Calculated properties

crystal, symmetry, system, functional, remark, result
(010)-oriented beta-SrHN surface, -, 7.8 Å thin film, HSE12, doubtful: it includes the strain energy of another functional's geometry, surface energy 0.7 J m⁻²
tetragonal Ta4Ru5Zn, "P4/mmm, tetragonal", "neutral vacant Zn site, 40-atom cell, chemical potentials of the pure elements", PET-MAD-S 1.6 (machine-learned potential), -, formation energy E_f 1.8 eV
MgI2, P3m1, "sheet, 4 layers", r²SCAN+D3(BJ), -, cleavage energy 0.2 J m⁻²
cubic Sr4ScTi3O12, "Im-3m, cubic", "neutral Sr-on-Ti antisite, cell size N_atoms = 40", GGA-PBEsol, -, electronic density of states near the Fermi level (within about 0.4 eV) 0.468 states/eV per atom
Ag4CuZn5, P4/mmm, "(110) surface, 8.4 Å film", GGA-PBEsol, -, surface energy 1.1 J m⁻²
monoclinic MgZn5SSe5, "Cm, monoclinic", "Sb-on-Zn substitution (site 1 of 5), 1/15 substitution", r²SCAN+D3(BJ), -, total magnetic moment per cell 1 Bohr magnetons; highest spin magnetic moment among all atomic sites 0.365 Bohr magnetons
CsMgTlF4, I4mm, "neutral F vacancy (2-fold site), 35-atom cell", r²SCAN, -, average outward displacement of the defect's nearest neighbors 0.201 Å; maximum displacement of a host atom from its unrelaxed position 0.201 Å
tetragonal LaAgO, "P4/nmm, tetragonal", -, r²SCAN, -, a-axis length 4.035 Å; c-axis lattice parameter 7.860 Å; volumetric mass density 6.821 g cm⁻³; nearest-neighbor distance averaged over all atoms 2.587 Å; mean separation ⟨d⟩ between lanthanum and its 4 closest neighbors 2.363 Å
hexagonal cadmium sulfide, "P63mc, hexagonal", -, r²SCAN, -, a-axis length 4.164 Å; c-axis lattice parameter 13.57 Å
(10-10)-oriented hexagonal ScAuIn surface, "P-62m, hexagonal", 17.6 Å thin film, GGA-PBEsol, -, electronic density of states near the Fermi level (within about 0.2 eV) 0.611 states/eV per atom
monoclinic RbSO2H, "C2/m, monoclinic", "Ba-on-Rb substitution (5-fold site), 1/8 substitution", vdW-DF-cx, -, total magnetic moment per cell 1 Bohr magnetons; highest spin magnetic moment among all atomic sites 0.527 Bohr magnetons
Ca2Cu4ZnGe3, P-4m2, "Al substituting for Zn, 1 in 4", GGA-PBEsol, -, substitutional energy -0.4 eV